low-density a-InGaZnO4 model with ρ = 4.75 g·cm⁻³, H atom (of a hydroxyl; nearest O at 0.980 and 1.85 Å; its O has Zn at 2.03 Å (which has 4 O), Zn at 2.09 Å (4 O), In at 2.15 Å (5 O)) at interstitial H (charge +1; as a hydroxyl; nearest metals Zn at 2.4 Å, In at 2.5 Å, Zn at 2.8 Å, Zn at 2.9 Å and Ga at 3.2 Å) by HSE06 on r2SCAN geometries (remark: such values missed their lab check, which had only other elements; a learned potential made the glass; includes a lasting rearrangement of the glass) → quadrupole coupling C_Q of ²H 0.252 MHz, field-gradient asymmetry η 0.06